{"formula": "InHf29N40", "sg": "#8", "xc": "DFT (r2SCAN)", "shear modulus G [GPa]": 122, "elastic modulus (E) [GPa]": 305}
{"formula": "MgCdZnAs2", "sg": "P3m1", "xc": "G0W0 from r2SCAN (with r2SCAN's spin-orbit coupling added)", "minimum vertical band gap from one-shot GW with spin-orbit coupling [eV]": 0.90, "calculated G0W0+SOC direct–fundamental gap difference [eV]": 0.27}